We ran ωB97M-V//ωB97X-D3(BJ) on gaseous Rh(CO)(OH2) (name: aqua(carbonyl)rhodium) (remark: not checked against measurements) and found that its adiabatic electron affinity EA_ad is 0.83 eV.

We ran r²SCAN on the Σ19 (116)[1-10] symmetric tilt grain boundary in fcc Al (remark: this method missed its lab check; a lower structure may exist) and found that its grain boundary energy per unit area is 0.609 J m⁻² and its excess volume per unit interface area is 0.31 Å.

When the point defect As_i in 3C-gallium monophosphide is calculated with r2SCAN with HSE06 band edges (remark: a lower state may be missing; the guest may have taken a host atom's site), the (+1/0) CTL above the VBM is 0.90 eV and the donor ionization energy (+1/0) is 1.36 eV.

When the point defect P_O in t-zirconium oxide (μ_i = μ_i(pure element) for every species) is calculated with rev-vdW-DF2 with HSE06 band edges (remark: an unsure finite-size correction; not checked against measurements), the midgap formation energy is 3.82 eV and the thermodynamically stable charge state at E_F = E_VBM + E_g/2 is 7 e.

When cleavage of the CF3CCF2–F bond in gas-phase C3F6 (parent molecule: hexafluoropropene) is calculated with PBE0-D3(BJ)//ωB97X-D3(BJ) (remark: not checked against measurements), the BDE(0 K) is 5.01 eV.

When non-polar orthorhombic (Pbcn) HfO2 with Pb on 3.12% of the cation sites and compensating vacancies on 1.56% of the O sites (stress-free, one quasi-random Hf31PbO63 cell) is calculated with r2SCAN+rVV10 (remark: not checked against measurements), the min(a_pc, b_pc, c_pc) is 4.910 Å, the median of the three pseudocubic lattice parameters is 5.209 Å and the longest edge of the pseudocubic cell is 5.708 Å.

We ran CCSD(T)//ωB97X-D3(BJ) on the gas-phase dissociative ionization e⁻ + BMeBr2 → BMeBr⁺ + Br + 2 e⁻ (remark: not checked against measurements) and found that its thermochemical threshold E_th(0 K) is 10.99 eV.

We ran LC-ωPBE-D3(BJ)/SMD//B3LYP-D4 with no outer waters on the aqueous conversion of [Co(C4H5NO4)(H2O)3] (octahedral, quartet, ligand bound by 1 amine N and 2 carboxyl O) to [Co(C4H5NO4)(H2O)4] (octahedral, quartet, ligand bound by 1 amine N and 1 carboxyl O) (balanced by liquid water; ligand, in any protonation state: iminodiacetate) (remark: not checked against measurements) and found that its standard-state Gibbs free energy change (25 °C) is 40.4 kJ/mol.

We ran r²SCAN on the point defect W_Ge in rutile germanium oxide (lowest-energy configuration for each charge state) (remark: the supercell may bias an open shell's anisotropy; not checked against measurements) and found that its lowest principal elastic dipole moment at charge 0 (positive sign: defect expands the lattice) is 8.3 eV, its median of the three elastic dipole tensor eigenvalues for the defect with charge 0 (positive when the crystal tends to expand) is 11.1 eV and its largest principal value of the elastic dipole tensor in charge state 0 (positive for lattice expansion) is 18.3 eV.

We ran B2GP-PLYP-D3(BJ)//ωB97X-D3(BJ) on the gas-phase dissociative electron attachment e⁻ + GeCl2(CO) → GeCl(CO) + Cl⁻ (remark: not checked against measurements) and found that its thermochemical threshold E_th(0 K) is 0.26 eV.

We ran scalar-relativistic LDA on an isolated pair of neutral As and Hf atoms (lowest electronic state found, relative to the separate atoms) (remark: not checked against measurements; lacks spin-orbit coupling, which matters here) and found that its pair potential V(r) at r = 1.6 Å is 9.050 eV, its pair potential V(r) at r = 1.8 Å is 0.155 eV, its pair potential V(r) at r = 2 Å is -3.653 eV and its pair potential V(r) at r = 2.2 Å is -4.846 eV.

When the reaction Ta(NMe2)5 → Ta(NMe2)4* + NMe2* (Ta(NMe2)5 = pentakis(dimethylamido)tantalum) at a full inhibitor layer of acetylacetone (enol) (bound by Hacac → C5H7O2* + ½ H2; 2.5 per nm²), less one molecule per cell, on clean (0001) surface of ruthenium (slab cell with a surface area of 1.57 nm²) is calculated with r2SCAN+rVV10, the length of the reacting Ta–N bond in the transition-state structure is 3.14 Å and the length of the reacting N–Ru bond in the transition-state structure is 2.38 Å.